Relaxed structures from a DFT study of C on O's site next to Si on Hf's site in HfO2 (P21/c); on the O site with 4 Hf at a mean 2.20 Å

They can include metastable forms, forms that only their symmetry keeps from distorting, and reference structures, such as a clean host or a free molecule. Many lattices were held, and may come from another functional. Learned potentials proposed many of the starting structures, and made any amorphous part.

A supercell with the defect (1 C, 47 Hf, 95 O and 1 Si atoms, charge -1, net moment 1 μB), relaxed in HSE06:
144
Lattice="-4.2489 10.3633 -5.2169 4.2489 10.3633 5.2169 11.0918 -5.1816 -5.2374" pbc="T T T"
O 5.975 6.624 -7.838
O 6.691 9.057 -7.741
O 6.475 3.707 -7.562
O 8.397 5.936 -7.353
O 8.495 0.897 -7.06
O 3.305 6.036 -7.018
O 8.493 11.237 -7.038
Hf 5.09 4.988 -6.764
Hf 5.099 10.138 -6.767
Hf 7.262 7.508 -6.394
Hf 7.285 2.354 -6.296
Hf 2.202 7.56 -6.312
O -1.123 8.604 -6.053
O 9.031 8.587 -6.101
O 8.963 -1.656 -6.028
O 3.875 3.49 -5.984
O 9.013 3.489 -6.043
O 3.912 8.642 -6.02
O 10.71 -3.732 -5.519
O 10.848 1.266 -5.356
O 10.854 6.427 -5.379
O 5.749 11.62 -5.353
O 5.734 1.246 -5.343
O 0.636 6.436 -5.334
O 5.74 6.429 -5.294
O 0.626 11.616 -5.336
O 10.888 11.671 -5.348
O 1.14 9.109 -5.098
O 6.233 9.083 -5.143
O 6.207 3.917 -5.041
O 8.104 6.782 -4.573
O -2.196 11.951 -4.453
O 8.06 1.71 -4.413
O 2.936 6.895 -4.41
O 2.935 12.082 -4.42
O 8.062 12.089 -4.436
Hf -0.4 7.941 -4.165
Hf 9.744 7.971 -4.192
Hf 9.784 -2.427 -4.144
Hf 4.648 2.807 -4.14
Hf 9.768 2.803 -4.142
Hf 4.66 7.982 -4.145
Hf -0.462 13.176 -4.133
Hf 4.654 13.177 -4.146
Hf 9.807 13.274 -4.076
Si -2.779 10.544 -3.759
Hf 6.89 0.202 -3.7
Hf 11.977 0.209 -3.716
Hf 1.772 5.382 -3.69
Hf 6.868 5.388 -3.698
Hf 11.995 5.399 -3.698
Hf 1.763 10.582 -3.697
Hf 6.885 10.594 -3.731
Hf 11.982 10.604 -3.719
Hf 6.855 15.779 -3.7
O -1.468 9.563 -3.472
O 8.6 -0.875 -3.411
O 3.46 4.279 -3.372
O 8.582 4.281 -3.403
O 8.562 9.441 -3.445
O 3.473 9.49 -3.417
O 3.461 14.674 -3.412
O 8.525 14.679 -3.4
O 10.403 6.51 -2.767
O 10.422 11.636 -2.752
O 5.31 11.691 -2.752
O 5.324 1.331 -2.732
O 10.435 1.343 -2.738
O 0.218 6.507 -2.73
O 5.301 6.508 -2.713
O 0.191 11.705 -2.724
O 5.274 16.889 -2.737
O 5.795 -1.334 -2.51
O 0.655 3.835 -2.504
O 5.773 3.846 -2.462
O 10.908 3.851 -2.504
O 0.677 9.023 -2.464
O 5.781 9.022 -2.517
O 10.891 9.019 -2.53
O 0.666 14.213 -2.497
O 5.758 14.207 -2.508
O 7.637 6.086 -1.85
O 2.525 0.886 -1.848
O 7.625 0.869 -1.809
O 2.501 6.038 -1.798
O 12.705 6.063 -1.834
O 2.5 11.237 -1.813
O 7.626 11.242 -1.85
O 2.49 16.431 -1.802
Hf 9.339 10.141 -1.562
Hf 4.226 -0.212 -1.548
Hf 4.208 4.943 -1.501
Hf -0.912 4.956 -1.518
Hf 9.34 4.966 -1.545
Hf -0.862 10.128 -1.503
Hf 4.225 10.146 -1.543
Hf -0.892 15.342 -1.52
Hf 4.208 15.338 -1.542
Hf 1.279 2.346 -1.115
Hf 6.447 2.366 -1.089
Hf 11.601 2.385 -1.075
Hf 1.339 7.542 -1.073
Hf 6.433 7.553 -1.094
Hf 11.549 7.57 -1.104
Hf 1.327 12.743 -1.092
Hf 6.454 12.742 -1.102
Hf 1.333 17.994 -1.065
O 3.014 3.446 -0.759
O 8.144 3.48 -0.798
O 13.324 3.48 -0.801
O 3.046 8.645 -0.802
O 8.14 8.654 -0.817
O 3.034 13.832 -0.813
O 4.873 6.43 -0.11
O 9.968 6.445 -0.142
O 4.876 11.623 -0.149
O 0.25 3.946 0.109
O 5.333 3.915 0.134
O 10.462 3.932 0.1
O 0.237 9.105 0.122
O 5.35 9.105 0.1
O 10.451 9.112 0.092
O 0.214 14.302 0.106
O 5.343 14.292 0.106
C 0.415 19.838 0.37
O 2.07 6.903 0.806
O 7.179 6.898 0.784
O 12.261 6.917 0.784
O 2.058 12.094 0.792
O 7.189 12.063 0.767
O 2.086 17.315 0.824
Hf 3.781 8 1.094
Hf 8.896 7.992 1.06
Hf 3.783 13.177 1.066
Hf 6 5.414 1.538
Hf 6.014 10.579 1.501
O 2.609 4.297 1.806
O 2.609 9.498 1.812
O 7.729 9.488 1.793
O 2.611 14.682 1.795
O 4.467 11.691 2.437
O 4.43 6.52 2.493
O 4.914 9.031 2.711
Hf 3.369 10.191 3.729
